With DFT-HSE06, we obtain for TaPtGa in F-43m a net magnetic moment μ of 0.00 μB per atom.
Calculations on Rb2MoO4 in C2/m with DFT-r2SCAN yield a D_calc of 3.88 g cm⁻³, a formation energy with respect to competing phases of -152 meV atom⁻¹ and a cohesive energy per atom of 4.92 eV/atom. Measurements on it find a density of 3.85 g/cm³.
Calculations on VMoRuGa in F-43m (wavelength: 633, thickness: 10) with PBEsol, from the optical spectrum yield a ħω_p (Drude) of 4.31 eV.
With DFT-r2SCAN, we obtain for Li4MoO5 in I4 a net magnetic moment μ of 0.00 μB per atom.
With DFT-r2SCAN, we obtain for Rh3H5 in I-4m2 a D_calc of 8.96 g cm⁻³, a formation energy with respect to competing phases of 39 meV atom⁻¹, a cohesive energy per atom of 3.48 eV/atom and a N(EF) of 0.42 per eV per atom.
Calculations on CaZnNF in P4/nmm with DFT-HSE06 yield an E_form of -1.59 eV/atom.
Calculations on Cu3In3Se4Br4 in P-4 with DFT-r2SCAN yield an optical dielectric constant calculated with r2SCAN of 6.93.
With r2SCAN+rVV10, we obtain for CaAl2TaN4 in P-3m1 an E_form of -1.40 eV/atom.